SevenNet-l3i5 (machine-learned potential) run on tetragonal Ir2Ru4Mn3Hf3 [P4/mmm] finished: shear modulus (Hill average) = 51.59 GPa, Young's modulus (Hill average) = 141.7 GPa, elastic constant C11 = 282.2 GPa, elastic constant C12 = 105.7 GPa, elastic constant C13 = 161.4 GPa, elastic constant C33 = 251.6 GPa
r2SCAN run on tetragonal V5Hf4 [I4/mmm] finished: formation energy = 0.14 eV/atom
HSE06 run on Li2AgAsSeS3 [Cm], -2.4% biaxial strain in the (100) plane finished: lattice constant a = 8.165 Å, lattice constant b = 7.888 Å, lattice constant c = 6.477 Å, density = 3.662 g/cm³, mean distance to the nearest neighbour = 2.286 Å, shortest distance from Ag to its first shell of neighbours = 2.568 Å
LDA run on rhombohedral RuCr3V2 [R-3m] finished: density of states within about 0.2 eV of the Fermi level = 1.660 states/eV per atom, largest spin moment on one atom = 0.001 μB
PBEsol run on K2FeFCl4 [P4/mmm] (remark: not the ground state) finished: largest spin moment on one atom = 3.923 μB
PBEsol run on TiMnPdCd [Pmmm] (remark: doubtful) finished: density of states within about 0.2 eV of the Fermi level = 0.836 states/eV per atom, mean Fermi velocity = 2.575 10⁵ m/s, spin polarisation near the Fermi level = -52.41 %, largest spin moment on one atom = 2.418 μB
r2SCAN run on orthorhombic SnFeMn [Pnma], biaxial ε∥ = -3.6%, (001) plane finished: calculated band gap = 0.00 eV
DD-r2SCANH run on hexagonal Xe (xenon) [P63/mmc], 6 GPa finished: calculated smallest direct gap = 9.381 eV [experiment: Xe (solid, Fm-3m) at ambient pressure: band gap 9.28 eV (exciton absorption spectrum)]
SevenNet-l3i5 (machine-learned potential) run on rhombohedral PbSnO3 (lead metastannate) [R-3], uniaxial [1-100] strain of +1.5% finished: energy relative to the unstrained cell = 1.184 meV/atom, uniaxial stress, positive in tension = 1.463 GPa
r2SCAN run on tetragonal AuCuSr4Sb2 [P4/mmm] finished: calculated band gap = 0.39 eV
MS0 run on monoclinic In5Pt2Nb4 [P2/m] (remark: doubtful: it includes the strain energy of another functional's geometry) finished: formation energy = -0.27 eV/atom
GFN1-xTB (tight binding) run on orthorhombic Ge2Si11C [Imm2], 6 GPa finished: calculated band gap = 0.18 eV